copper diselenite (CuSe2O5) in C2/c, No. 15, at 300 K by r2SCAN+rVV10 => force from third-order IFCs as % of that from second-order IFCs at classical thermal displacements 15, 100 × τ_4ph⁻¹/τ_total⁻¹ for heat-carrying modes 20, coherence contribution to lattice thermal conductivity in percent 14
MgWO4 in P2/c by r²SCAN => E_coh (SOC) 6.04 eV per atom
chalcopyrite zinc tin nitride by r²SCAN => frequency of the most intense IR-active phonon 436 cm-1, integrated molar absorption coefficient of the strongest IR band 1104 km/mol, total integrated IR intensity 3660 km/mol, highest infrared-active longitudinal optical mode frequency 686 cm-1
AuSbTe in C2/c, No. 15, at 600 K by r2SCAN+rVV10 => force from third-order IFCs as % of that from second-order IFCs at classical thermal displacements 29, 100 × τ_4ph⁻¹/τ_total⁻¹ for heat-carrying modes 20, coherence contribution to lattice thermal conductivity in percent 8
La2BaO4 in Cmcm, No. 63 by HSE06 => ε_∞ 3.87, optical index n 1.97, birefringence 0.075, below-gap reflectance 0.106, electronic dipole polarizability 15.0 Å³ per formula unit
CsSbClF3 in I-42m, electrons by HSE06 with spin–orbit coupling => maximum S²σ/τ at room temperature 13 ×10¹⁰ W/(m K² s), maximum S²σ/τ at 600 K 22 ×10¹⁰ W/(m K² s), maximum S²σ/τ at 900 K 29 ×10¹⁰ W/(m K² s)
LaAlSe2 in Pm, at 600 K by r²SCAN => lattice contribution to the thermal conductivity 2.8 W/mK, isotopically pure lattice thermal conductivity 2.8 W/mK, lattice thermal conductivity of a polycrystal with 100 nm grains 2.2 W/mK, lattice contribution to the thermal diffusivity 1.7 mm²/s, C_V per unit volume 1.64 MJ/(m³ K), heat-capacity-weighted phonon–phonon linewidth in per cent of frequency 2.4
Au2Sr5O8 in I4/mmm, No. 139 by r²SCAN => low-frequency dielectric constant 13